Calculated properties

Ta(HN(CH3)2)(N(CH3)2)4(NH2) adsorbed on N-terminated ε-TaN(10-11) / rev-vdW-DF2 / net Bader charge on the adsorbate 0.05 e / work function change on adsorption (one adsorbate per 1.96 nm²) -0.99 eV / highest harmonic wavenumber of the adsorbate 3342 cm-1